Computed values

gas-phase dissociative ionization e⁻ + SiEt(NMe2) → SiEt⁺ + NMe2 + 2 e⁻
functional: r2SCAN-D4//ωB97X-D3(BJ)
remark: not checked against measurements
thermochemical onset at 0 K: 10.62 eV

the gas-phase dissociative ionization e⁻ + RuF(CO)4 → Ru(CO)4 + F⁺ + 2 e⁻
functional: ωB97M-V//ωB97X-D3(BJ)
remark: not checked against measurements
thermochemical onset at 0 K: 21.02 eV

gas-phase dissociative ionization e⁻ + ZrCl3(NEtMe) → ZrCl3⁺ + NEtMe + 2 e⁻
functional: B2GP-PLYP-D3(BJ)//ωB97X-D3(BJ)
remark: not checked against measurements
thermochemical onset at 0 K: 11.85 eV

reaction WHF4(g) + e⁻ → WHF3(g) + F⁻(g)
functional: ωB97M-V//ωB97X-D3(BJ)
remark: not checked against measurements
thermochemical onset at 0 K: 1.55 eV

gas-phase dissociative electron attachment e⁻ + LaMeCl2 → LaMeCl + Cl⁻
functional: ωB97M-V//ωB97X-D3(BJ)
remark: not checked against measurements
thermochemical onset at 0 K: 1.80 eV

gas-phase dissociative electron attachment e⁻ + GeEt3 → GeEt2⁻ + C2H5
functional: CCSD(T)//ωB97X-D3(BJ)
remark: not checked against measurements
thermochemical onset at 0 K: 1.32 eV

gas-phase ion-pair formation e⁻ + BMe(NH2) → BMe⁺ + NH2⁻ + e⁻
functional: r2SCAN-D4//ωB97X-D3(BJ)
remark: not checked against measurements
thermochemical onset at 0 K: 12.66 eV

gas-phase dissociative ionization e⁻ + c-C4H8 → C4H7 (SMILES [CH]1CCC1) + H⁺ + 2 e⁻, parent molecule: cyclobutane
functional: CCSD(T)//ωB97X-D3(BJ)
thermochemical onset at 0 K: 17.83 eV

BiI⁻ + I dissociation channel of electron attachment to an isolated BiI2 molecule
functional: r2SCAN-D4//ωB97X-D3(BJ)
remark: not checked against measurements; a ground state's spin is unsure
thermochemical onset at 0 K: 0.07 eV

gas-phase ion-pair formation e⁻ + AlH2(OiPr) → AlH(OiPr)⁺ + H⁻ + e⁻
functional: ωB97M-V//ωB97X-D3(BJ)
remark: not checked against measurements
thermochemical onset at 0 K: 9.44 eV

gas-phase dissociative ionization e⁻ + MoCpCl(CO)3 → MoCl(CO)3⁺ + Cp + 2 e⁻
functional: ωB97M-V//ωB97X-D3(BJ)
remark: not checked against measurements
thermochemical onset at 0 K: 11.59 eV

reaction Fe(CO)4(PH3)(g) + e⁻ → Fe(CO)3(PH3)(g) + CO⁺(g) + 2e⁻
functional: PBE0-D3(BJ)//ωB97X-D3(BJ)
remark: not checked against measurements; the double hybrid and the other functionals disagree; a ground state's spin is unsure
thermochemical onset at 0 K: 15.51 eV